DFT results

1. low-density a-InGaZnO₄ model with ρ = 5.24 g·cm⁻³, O atom (bonded to 3 In at 2.13 to 2.16 Å), defect-free, quenched sample 2: HSE06 on r²SCAN geometries (remark: such values missed their lab check; a learned potential made the glass) ¹⁷O quadrupolar coupling constant C_Q 2.06 MHz